First-principles data

At the r²SCAN level, AlGa9In2 (space group P4/mmm, tetragonal) shows an elastic constant (C11) of 89.6 GPa, an elastic constant (C12) of 54.5 GPa, an elastic constant (C13) of 33.4 GPa, an elastic constant (C33) of 67.5 GPa, an elastic constant (C44) of 5.4 GPa and an elastic constant (C66) of 18.0 GPa.
According to r²SCAN, LiHC2O2 (space group P-1, triclinic) has an elastic constant (C24) of 8.5 GPa, an elastic constant (C25) of 2.9 GPa, an elastic constant (C26) of -5.7 GPa, an elastic constant (C34) of -5.9 GPa, an elastic constant (C35) of 43.1 GPa and an elastic constant (C36) of 0.7 GPa.
At the r²SCAN level, BiLuO4 (space group I41/a, tetragonal) (remark: elastically unstable) shows an elastic constant (C16) of -40.1 GPa.
At the r2SCAN+rVV10 level, AgSb2Se4 (space group C2/m, monoclinic) shows an elastic constant (C11) of 61.4 GPa, an elastic constant (C12) of 32.7 GPa, an elastic constant (C13) of 33.9 GPa, an elastic constant (C22) of 92.6 GPa, an elastic constant (C23) of 33.7 GPa and an elastic constant (C33) of 64.2 GPa.